formula & case & method & E$_{form}$ at the VBM (q = +2) [eV] & E$_{form}$ at the VBM (q = +1) [eV] & E$_{form}$ at the VBM (q = 0) [eV] & E$_{form}$ at the VBM (q = -1) [eV] & E$_{form}$ at the VBM (q = -2) [eV] \\
\hline
beta-silicon nitride & interstitial Pd atom, in the growth limit that most favours this defect & r2SCAN with HSE06 band edges & 0.71 & 1.38 & 3.45 & 8.38 & 13.52 \\